DFT results

## dried amorphous SiO2, with strained, exposed Si and 1.4 free OH per nm², surface Si atom (bonded to 4 O, and to O of the adsorbate; 1.5 Å below the adsorbate-free surface's top heavy atom) beside intact adsorbed SiMe3(OEt), coverage 0.69 per nm²
r²SCAN on r²SCAN+rVV10 geometries results
remark: one small patch, and a learned potential made the glass; the surface is metastable, as it has a lower form
ground-state q$_{Bader}$(Si): 3.23 e
Bader charge on Si in the core-hole state, including the charge of the hole: 3.35 e

## 4H-SiC (P63mc), P on C's site next to a vacancy of C, 4H polytype, charge +1, on the C site with 4 Si at 1.89 Å and the C site with 4 Si at 1.88 to 1.90 Å
DFT (r2SCAN) results
mean QTAIM charge q(Si) of 2 atoms 3.3 Å from the centre of the defect: 2.67 e
mean QTAIM charge q(C) of 2 atoms 3.3 Å from the centre of the defect: -2.64 e
QTAIM charge of a single C atom 4.0 Å away from the defect centre: -2.73 e
QTAIM charge of a single C atom 4.4 Å away from the defect centre: -2.65 e
mean QTAIM charge q(C) of 2 atoms 4.6 Å from the centre of the defect: -2.72 e

## clean m-HfO$_{2}$($\bar{1}$11), Si atom (bonded to N and 3 C; one of 2 alike) of intact adsorbed SiMe3(NHSiMe3), adsorption density 0.76 nm⁻²
r²SCAN on r²SCAN+rVV10 geometries results
remark: at best metastable, as a reacted form is lower
ground-state q$_{Bader}$(Si): 2.85 e
Bader charge on Si in the core-hole state, including the charge of the hole: 2.02 e
adsorbate Bader electron gain in the core-hole state (overstates charge transfer): 0.12

## aluminium (Al) (Fm$\bar{3}$m, No. 225), (111) cleavage through a layer of substitutional Si on Al sites, silicon sheet concentration 3.63/nm², equivalent to 1 in every 4 primitive planar cells, neutral supercell, split at an interlayer distance of 2.30 Å and then relaxed, Si on the exposed face
DFT (r2SCAN) results
partial charge on silicon from Bader analysis: -1.59 e
minimum Si-Al distance: 2.715 Å
height of silicon relative to the outermost substrate atom: -0.16 Å

## NH$_{2}$/NH-terminated a-Si$_{3}$N$_{4}$ (4.3 NH$_{2}$ nm⁻², 4.3 NH nm⁻²), Si atom (in C3H9Si; bonded to 3 C, and to N of the surface) of the adsorbed product of the step N-H* + SiMe3(NMe2) → N-SiMe3* + HNMe2, adsorption density 0.86 nm⁻²
r²SCAN on r²SCAN+rVV10 geometries results
remark: one small patch, and a learned potential made the glass; the surface is metastable, as it has a lower form; the product may have lower forms
ground-state q$_{Bader}$(Si): 2.88 e
Bader charge on Si in the core-hole state, including the charge of the hole: 2.23 e
adsorbate Bader electron gain in the core-hole state (overstates charge transfer): 0.30

## rhenium (Re) (P6$_{3}$/mmc, No. 194), silicon on a rhenium site at an I2-type (0001) stacking fault
DFT (r2SCAN) results
QTAIM charge of Si in the site adjacent to the fault plane: 0.01 e
nearest-neighbor distance of Si on the site nearest the fault plane: 2.749 Å
Bader charge of Si far from the fault: -0.05 e
nearest-neighbor distance of Si far from the fault: 2.736 Å
relaxation volume at a bulk-like site far from the fault plane: -1.7 Å^3

## adsorbate-free Si(100) with buckled Si-Si dimers in a p(2×2) arrangement, surface Si atom (bonded to 3 Si, and to Si of the adsorbate; 0.4 Å below the adsorbate-free surface's top heavy atom) beside reacted SiH2I2 (split into H2ISi (on Si) and I (on Si)), adsorption density 0.85 nm⁻²
r²SCAN on r²SCAN+rVV10 geometries results
remark: other products may be lower
ground-state q$_{Bader}$(Si): 0.10 e
Bader charge on Si in the core-hole state, including the charge of the hole: -1.44 e

## bare TiN(100), Si atom (bonded to C and 3 Cl, and to N of the surface) of intact adsorbed Si(nPr)Cl3, coverage 0.86 per nm²
r²SCAN on r²SCAN+rVV10 geometries results
remark: at best metastable, as a reacted form is lower; a bond of the surface opens
ground-state q$_{Bader}$(Si): 2.76 e
Bader charge on Si in the core-hole state, including the charge of the hole: 1.89 e
adsorbate Bader electron gain in the core-hole state (overstates charge transfer): 0.91